Simulation summary

According to ωB97M-V/SMD//B3LYP-D4 with no outer waters, aqueous [WO2(C3H2O4)(OH)2]²⁻ (distorted octahedral, singlet, ligand bound by 2 carboxyl O; ligand, in any protonation state: malonate) has an intrinsic atomic orbital charge on W of 2.04 e, an intrinsic atomic orbital charge on the malonate ligand of -1.53 e, a mean intrinsic atomic orbital charge per oxo ligand of -0.77 e, a mean intrinsic atomic orbital charge per hydroxide ligand of -0.48 e and an intrinsic atomic orbital charge on the most positive H of 0.395 e.
According to ωB97M-V/SMD//B3LYP-D4 with no outer waters, aqueous [WO2(C4H3O6)(OH)(H2O)]²⁻ (distorted octahedral, singlet, ligand bound by 1 alcohol O and 1 carboxyl O, protonated at alcohol O; ligand, in any protonation state: L-tartrate) has an intrinsic atomic orbital charge on W of 2.04 e, an intrinsic atomic orbital charge on the L-tartrate ligand of -2.12 e, an intrinsic atomic orbital charge on the water ligand of 0.05 e, an intrinsic atomic orbital charge on the hydroxide ligand of -0.44 e, a mean intrinsic atomic orbital charge per oxo ligand of -0.77 e and an intrinsic atomic orbital charge on the most positive H of 0.422 e.
According to ωB97M-V/SMD//B3LYP-D4 with no outer waters, W(OH)3(H2O)3⁺ (aq) (distorted octahedral, triplet) has an intrinsic atomic orbital charge on W of 1.77 e, a mean intrinsic atomic orbital charge per hydroxide ligand of -0.47 e, a mean intrinsic atomic orbital charge per water ligand of 0.21 e, an intrinsic atomic orbital charge on the most positive H of 0.450 e and a spin population on W of 1.89.
At the ωB97M-V/SMD//B3LYP-D4 with no outer waters level, [WO2Cl2(OH)2]2− in water (S = 0 state in a distorted octahedral environment) shows an intrinsic atomic orbital charge on W of 1.95 e, a mean intrinsic atomic orbital charge per Cl ligand of -0.75 e, a mean intrinsic atomic orbital charge per oxo ligand of -0.75 e, a mean intrinsic atomic orbital charge per hydroxide ligand of -0.48 e and an intrinsic atomic orbital charge on the most positive H of 0.387 e.
At the ωB97M-V/SMD//B3LYP-D4 with no outer waters level, aqueous [WO2F(OH)2(H2O)]⁻ (distorted octahedral, singlet) shows an intrinsic atomic orbital charge on W of 2.09 e, an intrinsic atomic orbital charge on the F ligand of -0.68 e, a mean intrinsic atomic orbital charge per oxo ligand of -0.78 e, a mean intrinsic atomic orbital charge per hydroxide ligand of -0.48 e, an intrinsic atomic orbital charge on the water ligand of 0.10 e and an intrinsic atomic orbital charge on the most positive H of 0.424 e.
According to ωB97M-V/SMD//B3LYP-D4 with no outer waters, [WO(C4H4O6)(OH)2(H2O)](aq) (distorted octahedral, singlet, ligand bound by 1 alcohol O and 1 carboxyl O, protonated at alcohol O and carboxyl O; ligand, in any protonation state: L-tartrate) has an intrinsic atomic orbital charge on W of 2.13 e, an intrinsic atomic orbital charge on the L-tartrate ligand of -0.95 e, a mean intrinsic atomic orbital charge per hydroxide ligand of -0.33 e, an intrinsic atomic orbital charge on the water ligand of 0.08 e, an intrinsic atomic orbital charge on the oxo ligand of -0.60 e and an intrinsic atomic orbital charge on the most positive H of 0.437 e.
At the ωB97M-V/SMD//B3LYP-D4 with no outer waters level, [WO(C6H4O2)(C6H5O2)(OH)](aq) (distorted octahedral, singlet, ligand bound by 3 phenolic O and 1 phenolic OH, protonated at coordinated phenolic O; ligand, in any protonation state: catecholate) shows an intrinsic atomic orbital charge on W of 2.11 e, an intrinsic atomic orbital charge on the C6H5O2 ligand of -0.26 e, an intrinsic atomic orbital charge on the C6H4O2 ligand of -0.92 e, an intrinsic atomic orbital charge on the hydroxide ligand of -0.33 e, an intrinsic atomic orbital charge on the oxo ligand of -0.61 e and an intrinsic atomic orbital charge on the most positive H of 0.447 e.
At the ωB97M-V/SMD//B3LYP-D4 with no outer waters level, the [WO(OH)(H2O)4]2+ cation in aqueous media (spin doublet, distorted octahedral coordination) shows an intrinsic atomic orbital charge on W of 1.97 e, a mean intrinsic atomic orbital charge per water ligand of 0.25 e, an intrinsic atomic orbital charge on the oxo ligand of -0.57 e, an intrinsic atomic orbital charge on the hydroxide ligand of -0.38 e, an intrinsic atomic orbital charge on the most positive H of 0.468 e and a spin population on W of 0.99.